Calculated properties

r²SCAN predicts that Lu2Ni12P7 (P-6, #174) has a ΔH_f of -0.80 eV/atom.

r²SCAN predicts that thortveitite-type Mg2As2O7 has a ΔH_f of -2.05 eV/atom.

r²SCAN+D4 predicts that SbOCl (Ama2, #40) has a ΔH_f of -1.28 eV/atom. When SbOCl (P21/c) is measured, the formation enthalpy is -374 kJ/mol (298.15 K).

r²SCAN gives TcSn2 (I4/m, #87) a ΔH_f of 0.01 eV/atom.

vdW-DF-cx gives BaHCl (P4/nmm) a ΔH_f of -1.75 eV/atom.

rev-vdW-DF2 predicts that NaCaCu2O4 (Amm2) has a ΔH_f of -1.47 eV/atom.

r²SCAN+rVV10 predicts that AgInSiTe4 (Pc) has a ΔH_f of -0.23 eV/atom.

r²SCAN gives LiMg4Au5Ge5 (P63mc, #186) a ΔH_f of -0.33 eV/atom.

r²SCAN predicts that SrPdP (P63/mmc, #194) has a ΔH_f of -1.12 eV/atom.

r²SCAN predicts that LiV2ReO9 (P3m1) has a ΔH_f of -2.21 eV/atom.

r²SCAN gives NaCuS (P63/mmc) a ΔH_f of -0.80 eV/atom.

r²SCAN+rVV10 predicts that NaTe3 (Cmcm, #63) has a ΔH_f of -0.35 eV/atom. In the lab, NaTe3 (P-3c1) shows a formation enthalpy of -50.3 kcal/mol (298 K).

r²SCAN+rVV10 gives Pa3Ir3Sb4 (I-43d, #220) a ΔH_f of -0.89 eV/atom.

GGA-PBEsol gives La6InGa (P4/mmm, #123) a ΔH_f of -0.30 eV/atom.

r²SCAN gives scheelite SmVO4 a ΔH_f of -3.27 eV/atom.

r²SCAN gives BaTiS3 (Pnma, #62) a ΔH_f of -1.90 eV/atom.

HSE06 gives ZnSnN2 (Pmc21) a ΔH_f of 0.02 eV/atom.

r²SCAN predicts that BaGaH5 (P63mc, #186) has a ΔH_f of -0.31 eV/atom.

r²SCAN gives YScO3 (R3c, #161) a ΔH_f of -3.83 eV/atom.

r²SCAN predicts that RbTl3Br4 (Pm-3m, #221) has a ΔH_f of -1.23 eV/atom.

r²SCAN gives Rb2ZnF6 (Fm-3m, #225) a ΔH_f of -2.26 eV/atom.

r²SCAN+rVV10 predicts that ScO(OH) (P63mc, #186) has a ΔH_f of -2.82 eV/atom. As measured, ScO(OH) (orthorhombic) has a formation enthalpy of -1093.3 kJ/mol (298 K).

GGA-PBEsol predicts that Zr2Nb3Al (R-3m, #166) has a ΔH_f of -0.13 eV/atom.

r²SCAN gives LaMgAg2 (Fm-3m, #225) a ΔH_f of -0.25 eV/atom.